- surface-hydroxylated (-111)-oriented monoclinic HfO2 carrying 2.3 terminally bound and 2.3 bridged OH per nm², reaction MoF6 → MoF5* + F*, cell footprint 1.31 nm², gas pressure set to 10 Pa: transition-state theory on optB88-vdW//r2SCAN+rVV10 (remark: r2SCAN+rVV10 missed its lab check on sticking probabilities; a higher saddle may lie on the way; an unconfirmed saddle; from a constrained structure, not a true saddle; includes a rearrangement of the surface; other bonds change too; the adsorbed and transition states count from slightly different forms of the surface; the adsorbed molecule has a nearly broken bond) log10(k/s⁻¹) from the adsorbed state at 250 °C 6.3